{"compound": "initially bare Al(111), then modified (added O: 3.6 per nm²)", "system": "recoil ejection of AlO from the surface, kick along the outward normal to the group AlO as a whole with ligands that it shared with its neighbours, which has 6 Al-Al, 1 Al-O and 2 O-Al bonds to the surface and whose Al lies 0.61 Å below the highest atom, 0.83 nm² cell at 0 K, one trajectory after a recoil of 12.33 eV", "method": "r2SCAN molecular dynamics", "normal kinetic energy of AlO at 175.65 fs [eV]": 1.05}